Computed values

Within HSE06, a neutral P-on-Ru antisite in TaRuP in Pnma (24-atom cell, from the pure elements) (remark: doubtful: it includes the strain energy of another functional's geometry) is found to have a formation energy of 3.78 eV.